Within LAK on r2SCAN geometries, a Ga atom (bonded to 5 O; 3.49 Å from the defect) at interstitial H (charge -1; as H on metal; nearest metals Ga at 1.6 Å, Ga at 2.1 Å, Zn at 2.9 Å, Ga at 3.2 Å and Ga at 3.2 Å) in amorphous In-Ga-Zn oxide (In:Ga:Zn = 2:1:2) (remark: such values missed their lab check; a learned potential made the glass; usually not the lowest form at this charge) is found to have a ⁷¹Ga quadrupole coupling C_Q (eQV_zz/h) of 18.5 MHz. a zero-bias MIM junction of FE Hf0.5Zr0.5O2(111) (Pca2_1) with Ru(0001) on both sides (d = 6 cation planes, ordered cation sublattice, hcp Ru strained to be commensurate with the film, one domain, abrupt junctions, P referred to cubic fluorite, added N to outermost cation ratio of 1/2 at the top junction, P↓ (away from the top)) was studied in RPBE on r2SCAN+rVV10 geometries (remark: not checked against measurements), where its Ez in the film (+z along the out-of-plane polarization) equals -0.5 MV/cm. Within r2SCAN+rVV10, the reaction [C4H10O3P]H* + MoCl5 → [C4H10O3P]MoCl4* + HCl at a full inhibitor layer of butylphosphonic acid (bound by BuPO3H2 → PC4H10O3* + ½ H2; 5.7 per nm²) on Ru(0001) (clean surface) (supercell area of 1.57 nm²) (remark: not checked against measurements; from a constrained structure, not a true saddle; the adsorbed precursor is ionized, so this holds only at about one per cell; the reference layer relaxed to a lower form) is found to have an activation energy from the adsorbed state of 4.17 eV. Within r²SCAN, F on O's site in amorphous InGaZnO4 of low density (5.53 g/cm³) (at an O site originally bonded to Zn at 2.07 Å, In at 2.09 Å, In at 2.15 Å, Zn at 2.17 Å) (remark: a learned potential made the glass; not checked against measurements; one site in one model) is found to have an energy of reaction of ½F2 with the oxygen vacancy of charge 0 to give a filled site of charge +1 (Fermi level at the bottom of the conduction band, negative if energetically favourable) of -4.56 eV and an energy of reaction of ½F2 with the oxygen vacancy of charge +2 to give a filled site of charge +1 (Fermi level at the bottom of the conduction band, negative if energetically favourable) of -4.28 eV. An ordered monolayer of the aminosilane C14H16F17NSi (O-H* + R-SiMe2(NMe2) → O-SiMe2R* + HNMe2, R = 1H,1H,2H,2H-perfluorodecyl) on (0001)-oriented β-Si3N4 functionalized with OH (6.0 nm⁻²) and NH (6.0 nm⁻²) (Γ = 2 molecules nm⁻², 1/cell) was studied in BEEF-vdW on rev-vdW-DF2 geometries (remark: not checked against measurements), where its energy change per molecule on reaction of the gas with the uncoated surface (negative if energy is released) equals -1.58 eV. Within HSE06 ΔSCF on r2SCAN geometries, Pt in an interstitial position (Pt_i) in alpha-quartz SiO2 (charge +2, atom: Si with 4 O at 1.57 to 1.70 Å, 2.7 Å from the defect) (remark: such values missed their lab check; the frozen core may make Si's shifts 10 to 20% too large) is found to have a Si 2p core-level binding energy shift from the defect-free crystal of 2.72 eV. a shorted MIM capacitor with a wurtzite Al0.67Sc0.33N(0001) dielectric and Ir(111) electrodes (monodomain ferroelectric 8 cation layers thick, fcc Ir strained to be commensurate with it, less abundant cation ordered into zigzag chains, sharp interfaces) was studied in LDA on r2SCAN+rVV10 geometries (remark: the same calculation in r2SCAN+rVV10 missed its lab check; includes any change in the interface's bonding), where its change in electron Schottky barrier height on polarization reversal (P away from minus toward the electrode) equals -0.40 eV. Within r2SCAN with HSE06 band edges + a polaron self-interaction correction, H on O's site in monoclinic HfO2 (space group P21/c) (on the 4e site with 3 Hf + 1 O neighbours at a mean 2.19 Å) (remark: a charge may not be stable; this method missed its lab check on levels) is found to have a zero-phonon transition energy for hole capture by the q = 0 defect of 5.02 eV, a reorganization energy for hole capture by the q = 0 defect of 0.89 eV, an avg. phonon energy (h⁺ capture at q = 0) of 64 meV, a lower limit of the Huang-Rhys parameter for hole capture at q = 0 of 13.9, a crossing-point barrier for nonradiative multiphonon hole capture by the center in charge state 0 of 4.82 eV and a PL FWHM (300 K, hole capture, initial charge 0) of 0.61 eV. Within scalar-relativistic Hartree-Fock, a neutral Be atom interacting with a neutral Rh atom in vacuum (lowest state identified, atoms colliding head-on, vs. initial relative kinetic energy) (remark: not checked against measurements) is found to have a distance of closest approach at 3000 eV of 0.2183 Å. A Zn atom (bonded to 4 O; 3.67 Å from the defect) at interstitial H (charge +1; as a hydroxyl; nearest metals Zn at 2.5 Å, Zn at 2.5 Å, Zn at 2.5 Å, Zn at 2.9 Å and Ga at 2.9 Å) in non-crystalline Ga-Zn oxide of metal composition Ga:Zn = 1:2 was studied in HSE06 on r2SCAN geometries (remark: such values missed their lab check; a learned potential made the glass), where its C_Q(⁶⁷Zn) equals -24.8 MHz. the reaction Co(CH2CHCH2)* → Co* + CH2CHCH2* on Si-terminated CoSi2(111) precovered with 16.1 Si per nm² (A = 1.12 nm²) was studied in harmonic transition-state theory on optB88-vdW//rev-vdW-DF2 (remark: the same calculation in rev-vdW-DF2 missed its lab check on clean surfaces' barriers), where its log10 kf(200 °C) in s⁻¹ equals 3.3, its log10 kf(300 °C) in s⁻¹ equals 4.9, its log10 kf(400 °C) in s⁻¹ equals 6.1 and its 300 °C reverse rate constant per site at unit coverages, log10(k/s⁻¹) equals 9.4. Within RPBE//rev-vdW-DF2, the CHC(ads) layer on NiSi(010) (Ni/Si-term., b < a < c) (A = 1.16 nm²) (remark: not checked against measurements; the surface itself rearranges; at best metastable in rev-vdW-DF2) is found to have a ΔEf per adsorbate at 11.3 nm^-2 vs. CH4(g) and H2(g), mean of 4.34 eV. Within r²SCAN, molybdenum at the coincidence-lattice interface of copper (111) with the (0001) face of β-phase Si3N4 (substitution at the most open Cu site, coverage one solute per 0.50 nm², 9 and 1 surface cells matched, relative rotation 0°, Si3N4 strained -0.3% and -0.3%) (remark: not checked against measurements; an idealized interface, with no sites tried inside the Si3N4; the solute relaxes over 1 Å off that site) is found to have a dopant or impurity segregation energy, bulk Cu substitutional site as zero (negative if trapped) of 0.06 eV. Within r2SCAN on r2SCAN+rVV10 geometries, a surface Mo atom (bonded to 2 O and 10 Mo, and to N of the adsorbate; 1.0 Å below the adsorbate-free surface's top heavy atom) beside the adsorbed product of the step Ti(NMe2)4 → Ti(NMe2)3* + NMe2* on O-covered Mo(110) (0.50 ML, threefold sites, 2×1) (adsorbed at a surface density of 0.89 × 10¹⁴ per cm²) (remark: the product may have lower forms) is found to have a ground-state Bader charge of Mo of 0.81 e and a Bader charge of Mo with the core hole (hole charge included) of 0.34 e. Within ωB97M-V//ωB97X-D3(BJ), the gas-phase dissociative electron attachment e⁻ + Rh(dmae)2 → Rh(dmae)⁻ + dmae (dmae: 2-dimethylaminoethoxo) (remark: not checked against measurements; a ground state's spin is unsure) is found to have a thermodynamic threshold (T = 0 K) of 4.47 eV. Within HSE, a vacancy on the Sn site of free-standing puckered single-layer SnSe (remark: depends on the cell's size; one charge is never the lowest in HSE06 (negative U); such values missed their lab check) is found to have an E(+/0) - E_VBM of -0.32 eV, an E_CBM - E(+/0) of 1.92 eV, a vacuum-referenced (+1/0) charge transition level of -5.09 eV, an E(0/-) - E_VBM of 0.69 eV, an E_CBM - E(0/-) of 0.91 eV and a vacuum-referenced (0/-1) charge transition level of -4.09 eV. An ordered alloy with carbon at a site fraction x = 1/8 on the gallium sublattice of GaAs (space group #216) (electrically neutral F-43m cell of Ga7CAs8, tensile test along [111], fully relaxed apart from the imposed strain) was studied in r²SCAN (remark: the structure may change to another form before the highest stress; run without spin, though a magnetic state lies lower at the highest stress), where its E_strain at tensile strain ε = 22.5% equals 213.6 meV/atom. Within r²SCAN, a Ga atom (neighbours O at 1.82, 1.85, 1.90 and 2.31 Å; H at 1.69 Å; nearest metal Ga at 2.95 Å; 1.69 Å from the defect) at an O vacancy holding one H (charge +1; as H on metal; the missing O was bonded to 3 In and 1 Ga; nearest metals Ga at 1.8 Å, In at 2.3 Å, In at 2.4 Å, Ga at 3.2 Å and In at 3.3 Å) in non-crystalline In-Ga oxide of metal composition In:Ga = 1:1 (remark: not checked against measurements; a learned potential made the glass; without the cell's charged background, about 0.2 eV higher per unit of positive charge; with the core hole its sign may differ) is found to have an initial-state chemical shift of the Ga 1s binding energy from its mean in the defect-free film of 0.31 eV and a Ga 1s binding energy shift without final-state effects, relative to the same atom in the absence of the defect of 0.03 eV. Within RPBE, an isolated Ru adatom on W(110) with 25% Pd in the top layer (remark: not checked against measurements; the added element's arrangement is assumed) is found to have a minimum activation energy for surface diffusion by hopping of 1.472 eV and an exchange-mechanism migration barrier of the adatom at the surface of 1.304 eV. Within ωB97X-D3(BJ), gaseous Mn(OH)2⁻ (quintet, anion of: dihydroxomanganese) is found to have a Mn(center)–O(ligand) distance of 1.886 Å and a θ(O–Mn–O) of 168 degrees. C on N's site next to C on N's site in Si2N2O (space group Cmc21) (charge +1, spin 1/2, about C1 symmetry, nucleus: N with 3 Si at 1.70 to 1.73 Å, 2.91 Å from the atom with the most spin) was studied in PBEsol on HSE06 geometries (remark: this charge is never the stable one), where its isotropic part of the nitrogen-14 hyperfine tensor equals 0.59 MHz, its ¹⁴N anisotropic hyperfine constant b (A∥ = a + 2b) equals 1.94 MHz, its ¹⁴N quadrupole coupling constant e²qQ/h equals -1.70 MHz and its spin density integrated over the atom's Voronoi cell equals 0.038 electrons. Within TASK, SiO2 on Ge(001) (interface index 2) (remark: one small model of the interface; the same calculation in HSE06 missed its lab check) is found to have a height of the Ge valence band maximum above that of amorphous SiO2 of 3.41 eV and a conduction band step going from Ge up to amorphous SiO2 of 4.37 eV. Within scalar-relativistic PBE0, an isolated pair of neutral Ti and Pb atoms (lowest electronic state found, relative to the separate atoms) (remark: not checked against measurements; lacks spin-orbit coupling, which matters here) is found to have a V(r = 1.6 Å) of 17.21 eV, a V(r = 1.8 Å) of 7.135 eV, a V(r = 2 Å) of 2.411 eV, a V(r = 2.2 Å) of 0.077 eV and a V(r = 2.4 Å) of -1.217 eV. Within ωB97X-D3(BJ), gaseous Sc(MeCp)2 (name: bis(methylcyclopentadienyl)scandium) is found to have a Hirshfeld charge on Sc of 0.33 e, a Hirshfeld charge on each methylcyclopentadienyl ligand of -0.17 e, a Sc Hirshfeld spin population of 0.76 and a Hirshfeld spin population on each methylcyclopentadienyl ligand of 0.12. An In atom (bonded to 5 O; 2.57 Å from the defect) at an O vacancy holding one H (charge +1; as H on metal; the missing O was bonded to 2 In and 2 Zn; nearest metals Zn at 1.8 Å, Zn at 2.0 Å, In at 2.3 Å, In at 2.6 Å and Ga at 3.4 Å) in amorphous In-Ga-Zn oxide (In:Ga:Zn = 2:1:1) was studied in HSE06 on r2SCAN geometries (remark: such values missed their lab check, which had only other elements; a learned potential made the glass), where its nuclear quadrupole interaction constant C_Q(¹¹⁵In) equals -197 MHz. Within rev-vdW-DF2//r2SCAN+rVV10, the reaction Mo(PhEt)2 → Mo(PhEt)* + PhEt* (Mo(PhEt)2 = bis(ethylbenzene)molybdenum) at a full inhibitor layer of aniline (bound by aniline → C6H6N* + ½ H2; 4.5 per nm²) on pristine TiN(100) (supercell area of 1.78 nm²) (remark: not checked against measurements; a structure isn't fully relaxed; a surface atom is drawn up, over an unknown barrier; from a constrained structure, not a true saddle; its electronic state is in doubt) is found to have a ΔETS (vs. separated reactants) of 4.99 eV and an ETS(inhibited) − ETS(uninhibited), each at its best site of 4.78 eV. Within scalar-relativistic PBE0, a neutral Br atom interacting with a neutral In atom in vacuum (state: lowest found, energy reference: free atoms) (remark: not checked against measurements) is found to have a V(r = 1.3 Å) of 53.07 eV, a V(r = 1.4 Å) of 34.55 eV, a V(r = 1.5 Å) of 22.00 eV, a V(r = 1.6 Å) of 13.39 eV, a V(r = 1.8 Å) of 3.387 eV and a V(r = 2 Å) of -1.256 eV. Ruddlesden-Popper Sr3Ti2O7 ((001) film at +2% biaxial strain, space group Cmc21, the ideal Ruddlesden-Popper cell's axes a ≤ b) was studied in DFT-LDA (remark: the same calculation in PBEsol on the r2SCAN+rVV10 structure missed its lab check; functionals give different space groups), where its optical dielectric constant ε_opt (E ∥ a) equals 5.38, its electronic dielectric constant ε∞ along b equals 5.38 and its ε^∞_cc equals 5.27. Within harmonic transition-state theory on r2SCAN+rVV10//rev-vdW-DF2, Si2H6* → SiH3SiH2* + H* on Si-terminated C54-TiSi2(111) with 8.8 Br/nm² preadsorbed (A = 1.36 nm²) (remark: the same calculation in rev-vdW-DF2 missed its lab check on clean surfaces' barriers; the surface itself rearranges; the layer rearranges into a higher form than its reference, and a lower one may exist; an adsorbed state may be short-lived; the layer has a lower arrangement that the search missed; the search may have missed a lower arrangement of the layer; may include a further rebuilding of the surface; the layer is metastable) is found to have a 300 °C reverse rate constant per site at unit coverages, log10(k/s⁻¹) of 2.7. an additional N atom in a-TiSi (in one cell, at the highest saddle of the easiest endless path, with nearby atoms Si 1.81, Si 1.89, Ti 2.03, Ti 2.07, Ti 2.24 Å away) was studied in r²SCAN (remark: a learned potential made the glass), where its N Bader charge equals -2.14 e, its N partial volume (approx.) equals 6.5 Å^3 and its max. displacement u_max of the host atoms (reached by Si) equals 0.59 Å. Ir (space group #225) was studied in PBEsol + non-self-consistent spin-orbit coupling on rescaled r2SCAN geometries (remark: not checked against measurements), where its bulk Sharvin conductance per unit area in the [111] direction at 300 K equals 1.83 ×10¹⁵ S/m². A Rh substitutional on Zr (Rh_Zr) in monoclinic ZrO2 (overall spin moment 1 μB when the defect charge is -4, 0 μB when it is -5, metastable arrangement when it is -5) was studied in HSE (remark: one charge is never the lowest (negative U); it has rearranged away from the named sites; a lower electronic state was found; one vibration describes it poorly; the host also self-traps holes; such values missed their lab check), where its PL FWHM (0 K, hole capture, initial charge -5) equals 0.40 eV.